Calculated properties

compound; case; method; remark; reaction energy ΔEr of the pristine film with HF, releasing H2O, per O replaced by 2 F (negative if favourable) [eV]
free-standing (010) slab of polar orthorhombic (Pca21) HfO2 with 6 cation layers; polar axis: c, surface substitution: one O by 2 F, substitutions per face: 1, cell area: 26 Å²; LDA on r²SCAN+rVV10 geometries; "not checked against measurements; the bare film is only metastable"; -2.664